Simulation summary

At the r2SCAN, for its lowest face level, Co$_{6}$CsGe$_{8}$ [P6/mmm, hexagonal] shows a surface energy of 0.30 J m⁻² and a work function Φ of 1.25 eV.
According to r2SCAN+rVV10, for its lowest face, Hf$_{3}$KN$_{4}$ [R-3m, rhombohedral] has a surface energy of 0.84 J m⁻².
According to r2SCAN+rVV10, for its lowest face, Cu$_{2}$Sr$_{8}$Li$_{2}$NaSi$_{4}$Cl$_{5}$ [R-3m, rhombohedral] has a surface energy of 0.39 J m⁻² and a work function Φ of 2.11 eV.
According to r2SCAN+rVV10, for its lowest face, InCuSe$_{2}$ [Pmc2$_{1}$, orthorhombic] has a surface energy of 0.31 J m⁻² and an ionisation potential (IP) of the facet of 5.01 eV.